B3 ZnO, ε_[110] = +1.2%, uniaxial
functional: DFT (PBEsol)
ν_VRH: 0.376
longitudinal sound velocity v_l (polycrystalline): 5.869 km s⁻¹
transverse elastic wave velocity in the polycrystal: 2.614 km s⁻¹
Debye temperature (elastic): 385.6 K
measured: unstrained ZnO (P63mc): longitudinal speed of sound 6.37 km/s (303 K), transverse speed of sound 2.84 km/s (293 K); unstrained ZnO (wurtzite, P63mc): Poisson's ratio 0.356 (Voigt average from measured single-crystal stiffnesses), Debye temperature 416 K (extrapolated to 0 K)